Calculated properties

| Formula | Symmetry | Method | Result |
|---|---|---|---|
| hexagonal LaIBr | No. 187 | PBE+D3(BJ) | mean atomic volume 35.9 Å3/atom |
| ScPb2PS6 | Fm-3m | DFT-PBEsol | lattice constant a 9.356 Å; D_calc 5.536 g/cc; nearest-neighbor distance averaged over all atoms 2.460 Å |